First-principles data

Formula  Space group  Theory  Hole Fröhlich polaron binding energy [meV]  Fröhlich polaron binding energy Ep (electron) [meV]
ordered Mg0.125Zn0.875Se  F-43m, No. 216  r2SCAN  30  13
AlCu2BS4  I-4, No. 82  r2SCAN  31  19
zircon VLuO4  -  r2SCAN  328  166
ordered Mg0.25Hg0.5Cd0.25S  I-42m, No. 121  r2SCAN  43  20